{"formula": "cubic yttrium oxide", "sg": "Ia-3, #206", "case": "vacancy–nitrogen defect pair (V_Y–N_O), charge -1, spin 1/2, on the Y site with 6 O at a mean 2.28 Å, about C1 symmetry, nucleus: Y with 5 O at 2.25 to 2.30 Å and 1 N at 2.41 Å, 2.41 Å from the atom with the most spin", "xc": "r2SCAN on HSE06 geometries", "remark": "this charge is never the stable one; the isotropic part lacks core polarization", "⁸⁹Y isotropic hyperfine coupling constant [MHz]": 6.53, "anisotropic ⁸⁹Y hyperfine parameter b (A∥ = a + 2b) [MHz]": -0.73}
{"formula": "wurtzite AlN", "sg": "P63mc", "case": "C on N's site next to Y on Al's site, charge 0, spin 1/2, about C3v symmetry, nucleus: Y with 4 N at 2.16 to 2.98 Å and 1 C at 2.22 Å, part of the defect, 2.22 Å from the atom with the most spin", "xc": "DD-PBE0 on HSE06 geometries", "remark": "the isotropic part lacks core polarization", "⁸⁹Y isotropic hyperfine coupling constant [MHz]": -134, "anisotropic ⁸⁹Y hyperfine parameter b (A∥ = a + 2b) [MHz]": -12.5}
{"formula": "ordered Hf0.5Zr0.5O2", "sg": "Pc, #7", "case": "yttrium–tungsten defect pair (Y_Hf–W_Hf), polar orthorhombic phase, Hf and Zr in alternate (001) planes, charge 0, spin 1/2, about C1 symmetry, nucleus: Y with 7 O at 2.15 to 2.36 Å, part of the defect, 3.8 Å from the atom with the most spin", "xc": "PBEsol on HSE06 geometries", "remark": "hardly checked against measurements for such a metal; the isotropic part lacks core polarization", "⁸⁹Y isotropic hyperfine coupling constant [MHz]": -0.18, "anisotropic ⁸⁹Y hyperfine parameter b (A∥ = a + 2b) [MHz]": -0.07}
{"formula": "monoclinic hafnium oxide", "sg": "P2_1/c, #14", "case": "hydrogen–yttrium defect pair (H_i–Y_Hf), charge +1, spin 1/2, about C1 symmetry, nucleus: Y with 7 O at 2.16 to 2.39 Å, part of the defect, 2.39 Å from the atom with the most spin", "xc": "HSE06", "remark": "the isotropic part lacks core polarization", "⁸⁹Y isotropic hyperfine coupling constant [MHz]": 2.63, "anisotropic ⁸⁹Y hyperfine parameter b (A∥ = a + 2b) [MHz]": -0.09}
{"formula": "hexagonal La2O3", "sg": "P-3m1", "case": "Si on La's site next to Y on La's site, charge 0, spin 1/2, about Cs symmetry, nucleus: Y with 7 O at 2.19 to 2.96 Å and 1 Si at 3.19 Å, part of the defect and with the most spin", "xc": "r2SCAN on HSE06 geometries", "remark": "this charge is never the stable one; the isotropic part lacks core polarization", "⁸⁹Y isotropic hyperfine coupling constant [MHz]": -12.8, "anisotropic ⁸⁹Y hyperfine parameter b (A∥ = a + 2b) [MHz]": -0.87}
{"formula": "sapphire (alumina)", "case": "yttrium–lanthanum defect pair (Y_Al–La_Al), charge -1, spin 1/2, about C1 symmetry, nucleus: Y with 7 O at 2.08 to 3.04 Å, part of the defect and with the most spin", "xc": "PBEsol on HSE06 geometries", "remark": "hardly checked against measurements for such a metal; the orbital term is left out, and may be large; the isotropic part lacks core polarization", "⁸⁹Y isotropic hyperfine coupling constant [MHz]": -88.0, "anisotropic ⁸⁹Y hyperfine parameter b (A∥ = a + 2b) [MHz]": -6.61}
{"formula": "HfSiO4", "sg": "I41/amd", "case": "F on O's site next to Y on Hf's site, charge -1, spin 1/2, about Cs symmetry, nucleus: Y with 7 O at 2.20 to 2.37 Å and 1 F at 2.34 Å, part of the defect, 4.19 Å from the atom with the most spin", "xc": "PBEsol on HSE06 geometries", "remark": "this charge is never the stable one; the isotropic part lacks core polarization", "⁸⁹Y isotropic hyperfine coupling constant [MHz]": -0.12, "anisotropic ⁸⁹Y hyperfine parameter b (A∥ = a + 2b) [MHz]": -0.02}